DFT results

## ZrS2, sheet, -0.75% biaxial strain in its plane
DFT (LDA) results
IP: 6.43 eV

## gallium telluride (GaTe), 2D sheet, same cell size and shape as GaSe
DFT-PBEsol results
IP: 4.23 eV

## Hf<sub>3</sub>S<sub>5</sub>Se, 2D sheet
HSE06@PBE results
IP: 6.52 eV

## GeInSbTe4, isolated sheet, fixed GeBiSbTe4 cell
DFT-PBEsol results
remark: doubtful
IP: 5.00 eV

## Sb2Te3, sheet
DFT-PBE results
IP: 5.02 eV

## CdSe, sheet
DFT (r2SCAN) results
remark: doubtful
IP: 6.12 eV

## PtTe2, sheet
hybrid DFT (HSE06) results
IP: 5.09 eV

## molybdenum disulfide (MoS<sub>2</sub>), 2D sheet, +1.2% in-plane biaxial strain
DFT-PBE results
IP: 5.86 eV